First-principles data

We ran DFT (r2SCAN) on hexagonal lithium peroxide and found that its high-frequency dielectric constant is 2.88, its minimum optical vibrational frequency is 136 cm-1, its wavenumber of the highest vibrational mode at the Brillouin zone center with TO–LO splitting is 835 cm-1 and its inverse effective dielectric constant (1/ε_∞ − 1/ε_0) is 0.231.

When lithium orthothiophosphate (space group R3m) is calculated with DFT (r2SCAN), the high-frequency dielectric constant is 4.43, the frequency of the lowest-lying optic mode at the zone centre is 70 cm-1, the wavenumber of the highest vibrational mode at the Brillouin zone center with TO–LO splitting is 584 cm-1 and the average polar-mode frequency ⟨ω⟩ is 82 cm-1.

We ran DFT (r2SCAN) on elpasolite Rb2NaLuF6 and found that its high-frequency dielectric constant is 2.07, its frequency of the lowest-lying optic mode at the zone centre is -19 cm-1 and its wavenumber of the highest vibrational mode at the Brillouin zone center with TO–LO splitting is 512 cm-1.

When LiZn4P3 (space group R3m) is calculated with DFT (r2SCAN), the high-frequency dielectric constant is 11.37.

When LiBaCl3 (space group R-3c) is calculated with DFT (r2SCAN), the high-frequency dielectric constant is 3.09, the frequency of the lowest-lying optic mode at the zone centre is -22 cm-1 and the wavenumber of the highest vibrational mode at the Brillouin zone center with TO–LO splitting is 336 cm-1.

We ran DFT (r2SCAN) on trirutile lithium hexafluorotitanate and found that its high-frequency dielectric constant is 2.37, its frequency of the lowest-lying optic mode at the zone centre is 69 cm-1, its wavenumber of the highest vibrational mode at the Brillouin zone center with TO–LO splitting is 719 cm-1, its lowest IR-active phonon frequency is 213 cm-1 and its birefringence in the static limit is 0.030.

We ran DFT (r2SCAN) on ordered Zr0.75Ti0.25O2 (space group P1) and found that its high-frequency dielectric constant is 5.15, its frequency of the lowest-lying optic mode at the zone centre is 104 cm-1, its wavenumber of the highest vibrational mode at the Brillouin zone center with TO–LO splitting is 812 cm-1 and its average polar-mode frequency ⟨ω⟩ is 263 cm-1.

When sodium bismuth sulfide (space group C2/c) is calculated with DFT (r2SCAN), the high-frequency dielectric constant is 9.38, the frequency of the lowest-lying optic mode at the zone centre is 53 cm-1, the wavenumber of the highest vibrational mode at the Brillouin zone center with TO–LO splitting is 289 cm-1 and the average polar-mode frequency ⟨ω⟩ is 106 cm-1.

When SrAlTcO6 (space group P312) is calculated with DFT (r2SCAN), the high-frequency dielectric constant is 4.47, the minimum optical vibrational frequency is 79 cm-1, the wavenumber of the highest vibrational mode at the Brillouin zone center with TO–LO splitting is 791 cm-1 and the Reststrahlen band width (Re ε < 0) within 770–1250 cm⁻¹ is 1 cm-1.

When tristrontium tungstate (space group P21/c) is calculated with DFT (r2SCAN), the high-frequency dielectric constant is 3.91, the frequency of the lowest-lying optic mode at the zone centre is 70 cm-1, the wavenumber of the highest vibrational mode at the Brillouin zone center with TO–LO splitting is 799 cm-1 and the average polar-mode frequency ⟨ω⟩ is 143 cm-1.

When ilmenite sodium niobium oxide is calculated with DFT (r2SCAN), the high-frequency dielectric constant is 3.74, the minimum optical vibrational frequency is 166 cm-1, the wavenumber of the highest vibrational mode at the Brillouin zone center with TO–LO splitting is 812 cm-1 and the inverse effective dielectric constant (1/ε_∞ − 1/ε_0) is 0.196.

We ran DFT (r2SCAN) on K2TiO2F2 (space group Fmm2) and found that its high-frequency dielectric constant is 3.21.

When TlLuF6 (space group R-3) is calculated with DFT (r2SCAN), the high-frequency dielectric constant is 2.32, the frequency of the lowest-lying optic mode at the zone centre is 91 cm-1 and the wavenumber of the highest vibrational mode at the Brillouin zone center with TO–LO splitting is 568 cm-1.

When rubidium hexafluorozirconate (space group P-3m1) is calculated with DFT (r2SCAN), the high-frequency dielectric constant is 2.16, the minimum optical vibrational frequency is 42 cm-1, the wavenumber of the highest vibrational mode at the Brillouin zone center with TO–LO splitting is 582 cm-1, the refractive index for light polarised along the slowest principal axis is 1.47 and the largest principal component of the Born dynamical charge on zirconium is 4.43 e.

We ran DFT (r2SCAN) on Tl2BaI4 (space group I4/mmm) and found that its high-frequency dielectric constant is 5.35.

When ZrVO3(PO4) (space group P21/c) is calculated with DFT (r2SCAN), the high-frequency dielectric constant is 2.88, the minimum optical vibrational frequency is 37 cm-1, the wavenumber of the highest vibrational mode at the Brillouin zone center with TO–LO splitting is 1217 cm-1, the refractive index for light polarised along the slowest principal axis is 1.72 and the largest principal component of the Born dynamical charge on zirconium is 6.66 e.

We ran DFT (r2SCAN) on SnB2O3F2 (space group P31m) and found that its high-frequency dielectric constant is 3.32.

When thallium hexafluoroaluminate (space group Fm-3m) is calculated with hybrid DFT (HSE06), the high-frequency dielectric constant is 2.89, the frequency of the lowest-lying optic mode at the zone centre is -74 cm-1 and the wavenumber of the highest vibrational mode at the Brillouin zone center with TO–LO splitting is 611 cm-1.

When rubidium triborate (space group I-4) is calculated with DFT (r2SCAN), the high-frequency dielectric constant is 2.45, the minimum optical vibrational frequency is -108 cm-1 and the wavenumber of the highest vibrational mode at the Brillouin zone center with TO–LO splitting is 1478 cm-1.

We ran DFT (r2SCAN) on KCuI2 (space group I4/mcm) and found that its high-frequency dielectric constant is 4.29.

When BaSr2TiO5 (space group P4/mmm) is calculated with DFT (r2SCAN), the high-frequency dielectric constant is 4.33, the frequency of the lowest-lying optic mode at the zone centre is 72 cm-1, the wavenumber of the highest vibrational mode at the Brillouin zone center with TO–LO splitting is 682 cm-1 and the average polar-mode frequency ⟨ω⟩ is 108 cm-1.

When Sc2CF2 (space group P-3m1) is calculated with DFT (r2SCAN), the high-frequency dielectric constant is 6.41, the minimum optical vibrational frequency is 183 cm-1, the wavenumber of the highest vibrational mode at the Brillouin zone center with TO–LO splitting is 707 cm-1, the refractive index for light polarised along the slowest principal axis is 2.82 and the largest principal component of the Born dynamical charge on scandium is 4.14 e.

We ran DFT (r2SCAN) on strontium bromide (space group Pca21) and found that its high-frequency dielectric constant is 3.06, its frequency of the lowest-lying optic mode at the zone centre is 32 cm-1, its wavenumber of the highest vibrational mode at the Brillouin zone center with TO–LO splitting is 186 cm-1 and its average polar-mode frequency ⟨ω⟩ is 68 cm-1.

We ran DFT (r2SCAN) on scheelite-type barium molybdate (space group I41/a) and found that its high-frequency dielectric constant is 3.38, its frequency of the lowest-lying optic mode at the zone centre is 77 cm-1 and its wavenumber of the highest vibrational mode at the Brillouin zone center with TO–LO splitting is 912 cm-1.

We ran DFT (r2SCAN) on GaVO4 (space group I41md) and found that its high-frequency dielectric constant is 7.90, its frequency of the lowest-lying optic mode at the zone centre is -288 cm-1 and its wavenumber of the highest vibrational mode at the Brillouin zone center with TO–LO splitting is 844 cm-1.

We ran DFT (r2SCAN) on CaPbHgO4 (space group P2/m) and found that its high-frequency dielectric constant is 5.67, its frequency of the lowest-lying optic mode at the zone centre is 50 cm-1, its wavenumber of the highest vibrational mode at the Brillouin zone center with TO–LO splitting is 536 cm-1 and its average polar-mode frequency ⟨ω⟩ is 131 cm-1.

When Ba2WO5 (space group P4mm) is calculated with DFT (r2SCAN), the high-frequency dielectric constant is 3.62, the frequency of the lowest-lying optic mode at the zone centre is 57 cm-1, the wavenumber of the highest vibrational mode at the Brillouin zone center with TO–LO splitting is 858 cm-1 and the average polar-mode frequency ⟨ω⟩ is 125 cm-1.

When Bi2SnSe4 (space group C2/m) is calculated with DFT (r2SCAN), the high-frequency dielectric constant is 19.40.

We ran DFT (r2SCAN) on strontium chlorite (space group Amm2) and found that its high-frequency dielectric constant is 2.82, its frequency of the lowest-lying optic mode at the zone centre is -218 cm-1 and its wavenumber of the highest vibrational mode at the Brillouin zone center with TO–LO splitting is 898 cm-1.

We ran hybrid DFT (HSE06) on triclinic bismuth tantalate and found that its high-frequency dielectric constant is 5.11, its frequency of the lowest-lying optic mode at the zone centre is 47 cm-1 and its wavenumber of the highest vibrational mode at the Brillouin zone center with TO–LO splitting is 929 cm-1.

We ran DFT (r2SCAN) on ZrNI (space group Ama2) and found that its high-frequency dielectric constant is 5.58.

When sodium tantalum oxide (space group R-3) is calculated with DFT (r2SCAN), the high-frequency dielectric constant is 3.50, the frequency of the lowest-lying optic mode at the zone centre is 117 cm-1, the wavenumber of the highest vibrational mode at the Brillouin zone center with TO–LO splitting is 807 cm-1, the lowest IR-active phonon frequency is 169 cm-1 and the birefringence in the static limit is 1.37.